DFT results

NaNO2 (Imm2); PBE+D3(BJ); calculated widest gap in the density of states around E_F 2.403 eV; calculated ε(lowest unoccupied) − ε(highest occupied) 2.403 eV; vs observed: optical gap = 3.14 eV (293 K)
intermetallic W2Mo (Cmmm), (100) slab, 9.0 Å film; DFT-r2SCAN (remark: doubtful); density of states N(E) averaged over approximately E_F ± 0.2 eV 0.787 states/eV per atom
ordered PbSe0.25S0.75 (Pm-3m), Se(Pb) (q = 0) (next to 4 S and 2 Se), 32-atom cell, from the pure elements; PET-OMat-S (machine-learned potential); defect formation energy 2.6 eV
Ti3O5 (titanium oxide), (001)-oriented film, about 10 Å thick, with W for the outermost Ti; DFT (LDA); density of states N(E) averaged over approximately E_F ± 0.2 eV 0.486 states/eV per atom
Sb2Se2Te (R-3m), ultrathin sheet, 1 layer; PBE+D3(BJ); effective mass of electrons 0.10 m_e
ordered Ge0.25Si0.75O2 (Immm), (001) slab, 9.1 Å film; PBE+D3(BJ); ionization energy 7.5 eV
TaWMo2Si8 (tantalum tungsten molybdenum silicide) (Cmm2), (010) slab, 11.8 Å film; r²SCAN+rVV10 (remark: doubtful: it includes the strain energy of another functional's geometry); surface energy σ 2.6 J/m^2
RbZnBr3 (rubidium zinc bromide) (P6_3/mmc), (10-10) slab, 6.4 Å film; DFT-PBEsol; E_vac − E_CBM 2.2 eV
MgCdZnO3 (P-3m1), neutral Cd-on-Mg antisite, 48-atom cell, from the pure elements; SevenNet-l3i5 (machine-learned potential); defect formation energy 3.7 eV
intermetallic Fe2PtPd (Pmmm), (110) slab, 6.5 Å film; DFT-PBEsol; electron work function 5.0 eV
TaW (Pm-3m); DFT (LDA); density of states N(E) averaged over approximately E_F ± 0.4 eV 0.648 states/eV per atom; mixing enthalpy (reference states: Ta and W, both in space group Im-3m) -109.0 meV atom⁻¹
BN (Fmm2), ultrathin sheet, 1 layer; GLLB-SC; hole eff. mass (directional harmonic avg.) 0.775 m_e